With rev-vdW-DF2//r²SCAN+rVV10, we obtain for the reaction Mo(CO)6 → Mo(CO)5* + CO* at a full inhibitor layer of methanethiol (bound by MeSH → CH3S* + ½ H2; 6.2 per nm²) on clean TiN(100) surface (1.78 nm² cell) (remark: not checked against measurements; from a constrained structure, not a true saddle) a ΔE‡ relative to the separated reactants of 3.25 eV, an activation barrier relative to the adsorbed state of 3.58 eV and a ΔE‡ shift of the TS level by the inhibitor (inhibited − uninhibited, best site on each) of 3.83 eV.
With ωB97M-V//r²SCAN+rVV10, we obtain for the reaction PH2(tBu) → PH(tBu)* + H* (PH2(tBu) = (tert-butyl)phosphine) on Si0.5Ge0.5(100)-(2×1), with one Cl on each dimer atom (1.22 nm² cell) (remark: r2SCAN+rVV10 missed its lab check on barriers; one random arrangement of the alloy) a ΔE‡ relative to the separated reactants of 1.00 eV.
Calculations on the reaction Hf(MeCp)2Me2 → C14H19Hf* + H* (by C-H scission; Hf(MeCp)2Me2 = dimethylbis(methylcyclopentadienyl)hafnium) on bare C54 TiSi2(001) surface (1.57 nm² cell) with r²SCAN+rVV10 (remark: this method missed its lab check on barriers; the slab has a lower form) yield a ΔE‡ relative to the separated reactants of -0.82 eV.
Calculations on the reaction Mo(MeCp)(CO)2(NO) → Mo(MeCp)(CO)(NO)* + CO (Mo(MeCp)(CO)2(NO) = dicarbonyl(methylcyclopentadienyl)(nitrosyl)molybdenum) at a full inhibitor layer of bis(dimethylamino)dimethylsilane (bound by SiMe2(NMe2)2 + H* → SiC4H12N* + C2H7N; 2.1 per nm²) on a-SiO2 slab with 4.1 surface OH per nm² (1.45 nm² cell) with ωB97M-V//r²SCAN+rVV10 (remark: not checked against measurements; an unconfirmed saddle; one patch of a glass that a learned potential made; the slab has a lower form) yield a ΔE‡ relative to the separated reactants of 0.98 eV, an activation barrier relative to the adsorbed state of 1.83 eV and a ΔE‡ shift of the TS level by the inhibitor (inhibited − uninhibited, best site on each) of 0.47 eV.